Simulation summary

## gas-phase dissociation MeNHNH2 → N2H3 + CH3, parent molecule: methylhydrazine
r2SCAN-D4//ωB97X-D3(BJ) results
remark: not checked against measurements
BDE at 0 K: 2.39 eV

## gas-phase dissociation SnMeF3 → SnF3 + CH3
B2GP-PLYP-D3(BJ)//ωB97X-D3(BJ) results
remark: not checked against measurements
BDE at 0 K: 3.02 eV

## gas-phase dissociation SiF3(StBu) → SiF3 + StBu
B2GP-PLYP-D3(BJ)//ωB97X-D3(BJ) results
remark: not checked against measurements
BDE at 0 K: 4.01 eV

## dissociation of LuBr$_3$ into LuBr$_2$ and Br in the gas phase
CCSD(T)//ωB97X-D3(BJ) results
remark: not checked against measurements
BDE at 0 K: 4.51 eV

## gas-phase dissociation TiCp(OH) → Ti(OH) + Cp
B2GP-PLYP-D3(BJ)//ωB97X-D3(BJ) results
remark: not checked against measurements; a ground state's spin is unsure
BDE at 0 K: 4.67 eV

## gas-phase dissociation GaCl3(NCMe) → GaCl3 + MeCN, NCMe: acetonitrile
r2SCAN-D4//ωB97X-D3(BJ) results
remark: not checked against measurements
BDE at 0 K: 0.93 eV

## gas-phase SnH homolysis to Sn and H
PBE0-D3(BJ)//ωB97X-D3(BJ) results
remark: not checked against measurements; an atom's spin-orbit lowering may be too small
BDE at 0 K: 2.47 eV

## unimolecular gas-phase decomposition of As(NH$_2$) to As + NH$_2$
CCSD(T)//ωB97X-D3(BJ) results
remark: not checked against measurements; a ground state's spin is unsure
BDE at 0 K: 2.49 eV

## cleavage of the AlCl(PH3)–Cl bond in gas-phase AlCl2(PH3)
CCSD(T)//ωB97X-D3(BJ) results
remark: not checked against measurements
BDE at 0 K: 3.40 eV

## dissociation of CFClBr into CFCl and Br in the gas phase
B2GP-PLYP-D3(BJ)//ωB97X-D3(BJ) results
remark: not checked against measurements
BDE at 0 K: 1.91 eV

## the gas-phase dissociation CF2BrI → CF2Br + I
CCSD(T)//ωB97X-D3(BJ) results
remark: not checked against measurements
BDE at 0 K: 2.03 eV

## dissociation of MoCl$_3$Br$_2$ into MoCl$_3$Br and Br in the gas phase
CCSD(T)//ωB97X-D3(BJ) results
remark: not checked against measurements; some of this molecule's thresholds have a large triples correction
BDE at 0 K: 1.27 eV